Computed values

Measurements on NaVO3 (Pnma) find a density of 2.92 g/cm³ (β, metamunirite, calculated from unit cell, X-ray). At the r²SCAN level, metamunirite (NaVO3) shows a G of 23.0 GPa, a Young's modulus (Y) of 57.0 GPa, a Poisson ratio of 0.24, a calculated density of 2.96 g/cc, a bulk modulus (K) of 27.8 GPa and an A_U of 1.7.

According to r²SCAN, Y3GaS2 [Immm] has a G of 53.2 GPa, a Young's modulus (Y) of 131 GPa, a Poisson ratio of 0.23, a calculated density of 4.88 g/cc, a bulk modulus (K) of 80.7 GPa and an A_U of 0.84.